Simulation summary

The (110) surface of SnSi2Ge3 (C2/m) (7.9 Å film, hydrogen-capped) was studied in HSEsol, where its electron affinity (EA) equals 3.32 eV.
Within HSEsol+SOC, cubic Cs2KInCl6(110) (#225) (7.7 Å thick film) is found to have an electron affinity (EA) of 2.55 eV.